First-principles data

r²SCAN gives TlAlF6 (space group Fm-3m) a net spin moment of 0.0 μB/atom.